Computed values

Within r2SCAN, t-HfO2:Mg (P42/nmc) with 3.12% Mg on the cation sublattice and 1.56% charge-compensating V_O on the O sublattice (in-plane cell vectors of the polar phase's (001) plane scaled by -1% biaxial strain, own orientation of lowest energy, one special quasi-random Hf31MgO63 cell) (remark: the same calculation in r2SCAN+rVV10 missed its lab check; the tetragonal cell is distorted, and is tetragonal only on average) is found to have a mean static permittivity (at fixed strain) of 27.4, a static permittivity normal to the film (at fixed strain, with its fourfold axis in the film's plane) of 32.6, a lowest principal static permittivity (at fixed strain) of 20.4, a middle principal static permittivity (at fixed strain) of 26.9 and a highest principal static permittivity (at fixed strain) of 35.0.

anatase-phase TiO2 with tantalum substituting for 4 of the titanium atoms and 1 titanium vacancy in 12 formula units (lowest-energy configuration in the search, zero-stress geometry, symmetry P1, a ≤ b along the parent anatase axes, single-domain crystal at constant strain, 0 K) was studied in PBEsol (remark: the same calculation in r2SCAN+rVV10 missed its lab check), where its mean static permittivity equals 47.5, its static permittivity along a equals 59.6, its static permittivity along b equals 60.1 and its static permittivity along c equals 22.6.

Te-doped monoclinic ZrO2 (P21/c) with 12.5% of cation sites substituted (no applied stress, one SQS realization with cell contents Zr28Te4O64) was studied in LDA, where its mean static permittivity (at fixed strain) equals 23.3, its lowest principal static permittivity (at fixed strain) equals 19.8, its middle principal static permittivity (at fixed strain) equals 24.0 and its highest principal static permittivity (at fixed strain) equals 26.1.

Within r2SCAN+rVV10, polar orthorhombic (Pca21) HfO2 with Te on 12.5% of the cation sites (no applied stress, one SQS realization with cell contents Hf28Te4O64) is found to have a mean static permittivity (at fixed strain) of 25.5, a static permittivity along the long axis a (at fixed strain) of 27.1, a static permittivity along b (at fixed strain) of 26.1 and a static permittivity along the polar axis c (at fixed strain) of 23.3.

P21/c-phase HfO2 doped with tantalum (12.5% of cation sites), charge-balanced by cation vacancies (3.12% of cation sites) (no applied stress, one SQS realization with cell contents Hf27Ta4O64) was studied in r2SCAN+rVV10, where its mean static permittivity (at fixed strain) equals 18.0, its lowest principal static permittivity (at fixed strain) equals 14.8, its middle principal static permittivity (at fixed strain) equals 19.0 and its highest principal static permittivity (at fixed strain) equals 20.3.

Within r2SCAN+rVV10, polar orthorhombic (Pca21) Hf0.5Zr0.5O2 with uncompensated vacancies on 3.12% of the O sites ((001) film at 0% biaxial strain, one quasi-random Hf16Zr16O62 cell) (remark: not checked against measurements) is found to have a mean static permittivity (at fixed strain) of 22.9, a static permittivity normal to the film (at fixed strain) of 23.6, a mean optical permittivity of 5.29, a static permittivity along the long axis a (at fixed strain) of 20.3, a static permittivity along b (at fixed strain) of 24.6 and a static permittivity along the polar axis c (at fixed strain) of 23.6.

Within r2SCAN+rVV10, HfO2, tetragonal, S.G. P42/nmc, cation sites 6.25% La and 6.25% Ta (in-plane cell vectors of the polar phase's (001) plane scaled by -2% biaxial strain, own orientation of lowest energy, one special quasi-random Hf28La2Ta2O64 cell) (remark: this method missed its lab check; the tetragonal cell is distorted, and is tetragonal only on average) is found to have a mean static permittivity (at fixed strain) of 29.6, a static permittivity normal to the film (at fixed strain, with its fourfold axis along the film's normal) of 18.8, a lowest principal static permittivity (at fixed strain) of 18.6, a middle principal static permittivity (at fixed strain) of 34.5 and a highest principal static permittivity (at fixed strain) of 35.7.

Within PBEsol, Gd/Ta co-substituted Pca2₁ Hf0.5Zr0.5O2 (Gd on 12.5% of cation sites, Ta on 12.5% of cation sites) (no applied stress, one SQS realization with cell contents Hf12Zr12Gd4Ta4O64) is found to have a mean static permittivity (at fixed strain) of 26.1, a static permittivity along the long axis a (at fixed strain) of 22.6, a static permittivity along b (at fixed strain) of 29.0 and a static permittivity along the polar axis c (at fixed strain) of 26.6.

Within r2SCAN, polar orthorhombic (Pca21) HfO2 with Al on 3.12% of the cation sites and F on 1.56% of the anion sites (stress-free, one quasi-random Hf31AlO63F cell) is found to have a mean static permittivity (at fixed strain) of 21.6, a static permittivity along the long axis a (at fixed strain) of 18.8, a static permittivity along b (at fixed strain) of 23.5 and a static permittivity along the polar axis c (at fixed strain) of 22.5.

t-HfO2:Y (P42/nmc) with 12.5% Y on the cation sublattice and 3.12% charge-compensating V_O on the O sublattice (in-plane cell vectors of the polar phase's (111) plane scaled by 0% biaxial strain, own orientation of lowest energy, one special quasi-random Hf28Y4O62 cell) was studied in r2SCAN (remark: the same calculation in r2SCAN+rVV10 missed its lab check; the tetragonal cell is distorted, and is tetragonal only on average), where its mean static permittivity (at fixed strain) equals 32.0, its static permittivity normal to the film (at fixed strain, with its fourfold axis at about 55° to the film's normal) equals 26.9, its lowest principal static permittivity (at fixed strain) equals 26.4, its middle principal static permittivity (at fixed strain) equals 28.4 and its highest principal static permittivity (at fixed strain) equals 41.3.

Within r2SCAN+rVV10, ZrO2, tetragonal, S.G. P42/nmc, cation sites 3.12% Mg and 6.25% Nb (no applied stress, one SQS realization with cell contents Zr29Nb2MgO64) (remark: this method missed its lab check) is found to have a mean static permittivity (at fixed strain) of 51.7, a lowest principal static permittivity (at fixed strain) of 18.7, a middle principal static permittivity (at fixed strain) of 66.0 and a highest principal static permittivity (at fixed strain) of 70.3.

Within PBEsol, tetragonal (P42/nmc) HfO2 with Al on 6.25% of the cation sites and compensating vacancies on 1.56% of the O sites (stress-free, one quasi-random Hf30Al2O63 cell) (remark: the same calculation in r2SCAN+rVV10 missed its lab check; the tetragonal cell is distorted, and is tetragonal only on average) is found to have a mean static permittivity (at fixed strain) of 31.0, a lowest principal static permittivity (at fixed strain) of 22.5, a middle principal static permittivity (at fixed strain) of 33.2 and a highest principal static permittivity (at fixed strain) of 37.4.